Computed values

Task: estimate the WC result for C substituting for O in CdO [Fm-3m] (1 in 16) (remark: doubtful: the average over energy may be far from the value at the Fermi level itself, and can even change the other way).
Answer: D(E) averaged from about 0.4 eV below to about 0.4 eV above EF 0.257 states/eV per atom

Task: estimate the DFT (r2SCAN) result for Hf7TiSn4 [C2/m].
Answer: D(E) averaged from about 0.4 eV below to about 0.4 eV above EF 0.596 states/eV per atom and ΔH_mix relative to Ti2Sn (P63/mmc) and Hf2Sn (P63/mmc) 19.8 meV per atom

Q: What does MS-B86bl give for Al3MoSc2 [R-3m]?
A: The D(E) averaged from about 0.4 eV below to about 0.4 eV above EF is 0.688 states/eV per atom.

Task: estimate the HISS result for Zr2HfScN [P2/m].
Answer: D(E) averaged from about 0.4 eV below to about 0.4 eV above EF 0.658 states/eV per atom

Task: estimate the DFT (LDA) result for neutral interstitial zinc (Zn_i) in In5ZnTe8 [C2] (28-atom cell) (remark: doubtful: a reported test of magnetic order or of stability may not show what is said of it).
Answer: D(E) averaged from about 0.4 eV below to about 0.4 eV above EF 0.154 states/eV per atom

Q: What does hybrid DFT (HSE06) give for PtCo2Ni2Fe11 [P4/mmm] (middle pair)?
A: The D(E) averaged from about 0.4 eV below to about 0.4 eV above EF is 0.265 states/eV per atom, the DOS spin polarization near EF is -9.66 %, the cell spin magnetic moment is 39.75 μB and the highest spin magnetic moment among all atomic sites is 3.299 μB.

Q: What does DFT (r2SCAN) give for Ti3HfC2N2 [R-3m]?
A: The D(E) averaged from about 0.4 eV below to about 0.4 eV above EF is 0.316 states/eV per atom.

Task: estimate the hybrid DFT (HSE06) result for a neutral vacancy on the tungsten sublattice (VW) (site 1 of 4) in W2TaN3 [P3m1] (48-atom cell).
Answer: D(E) averaged from about 0.4 eV below to about 0.4 eV above EF 0.348 states/eV per atom

Task: estimate the DFT (PBEsol) result for a neutral Nb vacancy (site 4 of 5) in Nb11Mo [C2/m] (36-atom cell).
Answer: D(E) averaged from about 0.4 eV below to about 0.4 eV above EF 1.264 states/eV per atom

Q: What does HSE12s give for platinum incorporated on the rhodium sublattice (PtRh) (4-fold site) in Al4CuRh3La2 [P-4m2] (1 in 12)?
A: The D(E) averaged from about 0.4 eV below to about 0.4 eV above EF is 0.606 states/eV per atom.

Task: estimate the DFT (PBEsol) result for Pd2Ni3Rh [P4/mmm] (remark: doubtful).
Answer: D(E) averaged from about 0.4 eV below to about 0.4 eV above EF 1.545 states/eV per atom and DOS spin polarization near EF -33.48 %

Q: What does DFT (PBEsol) give for Au3Pd8 [C2/m]?
A: The D(E) averaged from about 0.4 eV below to about 0.4 eV above EF is 1.431 states/eV per atom.

Task: estimate the MS1 result for Pb substituting for Al in HfFePdAl [I-4m2] (1 in 8).
Answer: D(E) averaged from about 0.4 eV below to about 0.4 eV above EF 0.424 states/eV per atom, cell spin magnetic moment 0.000 μB and highest spin magnetic moment among all atomic sites 1.622 μB

Task: estimate the DFT (PBEsol) result for Cu2MgBaSi2 [P-3m1].
Answer: D(E) averaged from about 0.4 eV below to about 0.4 eV above EF 0.451 states/eV per atom, Voigt–Reuss–Hill shear modulus 47.90 GPa, modulus of elasticity (Hill average) 118.2 GPa, elastic stiffness constant C11 160.1 GPa, elastic stiffness constant C12 43.50 GPa and elastic stiffness constant C13 36.26 GPa

Q: What does DFT (PBEsol) give for a neutral manganese antisite on the chromium site (MnCr) (next to 4 Cr and 4 Mn) in MnCr2Ti [F-43m] (32-atom cell)?
A: The D(E) averaged from about 0.4 eV below to about 0.4 eV above EF is 0.707 states/eV per atom.

Q: What does r2SCAN+D3(BJ)-ATM+SOC give for As substituting for S in Ag2CuSnS4 [I-4] (25% As)?
A: The D(E) averaged from about 0.4 eV below to about 0.4 eV above EF is 0.513 states/eV per atom.